Simulation summary

| Crystal | Space group | Case | Functional | Remark | Result |
|---|---|---|---|---|---|
| reaction Si2H6* → 2 SiH3* on Si-terminated CoSi2(111) precovered with 2.7 (Cp) per nm² | - | periodic surface cell of 1.49 square nanometres | optB88-vdW//rev-vdW-DF2 | not checked against measurements; the search may have missed a lower arrangement of the layer | reaction energy (each species adsorbed separately) -1.08 eV |
| corundum (Al₂O₃) | - | Si–Zr defect pair (Si_{Al}–Zr_{Al}), charge 0, atom: Zr with 6 O at 2.04 to 2.18 Å and 1 Si at 2.52 Å, part of the defect | PBEsol ΔSCF on r2SCAN geometries | such values missed their lab check, which had only other elements | core-level Zr 3d binding-energy shift (relative to Zr on Al's site at charge +1) -2.40 eV |
| MgO(100), initially bare, with O swapped for 2 F at 0.7 nm⁻² | - | recoil ejection of F from the surface, one trajectory with 15.3 eV imparted along the outward normal to F lying 1.86 Å below the uppermost atom and held to the surface by 5 F-Mg bonds, 1.41 nm² surface cell at 0 K | r2SCAN molecular dynamics | - | magnetic moment within the F's atomic spheres (at 40.03 fs) 0.00 μB; magnetic moment within the F's atomic spheres (at 48.05 fs) 0.00 μB; magnetic moment within the F's atomic spheres (at 57.7 fs) 0.20 μB |
| SiMe4 adsorbed on Ge(100)-(2×1), with one OH and one H on each dimer, and every OH on the same side of the row | - | undissociated, 0.78 molecules/nm² | RPBE-D3//r2SCAN+rVV10 | not checked against measurements | adsorption energy (negative if bound) -0.40 eV |
| HfO₂ | Pca2₁, no. 29 | Zr–O defect pair (Zr_{Hf}–Oᵢ), net charge 0, oxygen site of coordination number 3, defect symmetry C1 | RPBE at r2SCAN's lattice | - | bond length O-O (at the defect) 1.462 Å |
| (CH₃)₃CNH₂* dissociation to CH₃C(CH₂)(CH₃)NH₂* + H* on NH/Ir(111) with 7.8 NH species/nm² | - | periodic surface cell of 1.03 square nanometres | harmonic transition-state theory on r2SCAN+rVV10//rev-vdW-DF2 | the same calculation in rev-vdW-DF2 missed its lab check on clean surfaces' barriers; the layer has a lower arrangement that the search missed; the barrier may be too high, as the path starts above the reactants' lowest state; the layer rearranges into a higher form than its reference, and a lower one may exist; may be too fast, as any rise to the separated fragments isn't counted | log10 of the forward rate constant in s⁻¹ (200 °C) -2.1; log10 of the forward rate constant in s⁻¹ (300 °C) 0.4; log10 of the forward rate constant in s⁻¹ (400 °C) 2.1; log10 of the reaction probability per collision from the gas (300 °C, if the layer doesn't block it) -10.4 |
| Hf substituted for one Ta atom 3.7 Å beneath the N-terminated (10-11) surface of ε-TaN | - | - | BEEF-vdW on rescaled rev-vdW-DF2 geometries | the same calculation in rev-vdW-DF2 missed its lab check on pure metals | substitution energy (Hf taken from solid Hf, Ta returned to solid Ta) -1.26 eV |
| cubic SrTiO₃ (Pm-3m) containing 2.1×10²¹ cm⁻³ substitutional Zr on Ti sites (12.5% site fraction) | - | periodically doped with neutral impurities, r2SCAN cell parameters from before doping, excluding SOC | HSE06 on r2SCAN geometries | not checked against measurements; forms that distort the whole host were lower | shift on doping of the lowest level into which the conduction band edge splits 0.064 eV; spectral weight of the lowest level into which the conduction band edge splits 76 %; shift on doping of the second-lowest level into which the conduction band edge splits 0.455 eV; spectral weight of the second-lowest level into which the conduction band edge splits 22 % |
| CTi | Fm-3m, no. 225 | interstitial Cd diffusion | optB86b-vdW on r2SCAN geometries | not checked against measurements | migration barrier (in all three dimensions) 4.45 eV; solution energy at the highest saddle (against bulk Cd) 12.72 eV; energy of the true interstitial above the lowest form, where it takes a host atom's site 3.68 eV; migration barrier as a true interstitial, never resting on a host atom's site 0.97 eV |
| amorphous indium-zinc oxide (1:2 In:Zn) | - | O atom (of a hydroxyl; neighbours Zn at 2.04 Å (which has 4 O), In at 2.16 Å (6 O), Zn at 2.20 Å (5 O); H at 0.974 Å; 0.97 Å from the defect) at interstitial H (charge +1; as a hydroxyl; nearest metals Zn at 2.4 Å, Zn at 2.5 Å, Zn at 2.5 Å, In at 2.6 Å and Zn at 2.6 Å), 1 eV broadening applied, energy calibrant: measured ZnO peak | LAK with a full core hole on r2SCAN geometries | such values missed their lab check; a learned potential made the glass | onset of the O K-edge absorption (where the cross-section reaches 0.25 Mb) 533.73 eV; centroid of the O K-edge absorption (over 528 to 548 eV) 539.40 eV; peak energy of the O K-edge absorption (1st of 2 peaks) 535.8 eV; peak energy of the O K-edge absorption (2nd of 2 peaks) 541.4 eV |
| ordered AlSb₀.₁₂₅As₀.₈₇₅ | F-43m, no. 216 | Sn atom occupying an As lattice site (Sn_{As}), ordered alloy, 24g Wyckoff site, 4-fold Al coordination, average bond length 2.47 Å | r2SCAN | the spin is unsure | unpaired electrons (charge 0) 1; unpaired electrons (charge -1) 0.0; local moment on the Sn atom (charge 0, in its PAW sphere) 0.20 μB |
| cubic GaP | - | Cd–H defect pair (Cd_{Ga}–Hᵢ), charge -1, spin 1/2, about C3v symmetry, nucleus: Ga with 4 P at 2.34 to 2.36 Å, 4.89 Å from the atom with the most spin, mean of 3 alike | HSE06 | this charge is never the stable one; the isotropic part lacks core polarization | principal ⁶⁹Ga hyperfine value (smallest in size) 31.8 MHz; principal ⁶⁹Ga hyperfine value (middle in size) 32.0 MHz; principal ⁶⁹Ga hyperfine value (largest in size) 35.0 MHz |